With WC, we obtain for Cs2Tl2Br3F3 (R3m) a calculated smallest direct gap of 1.996 eV.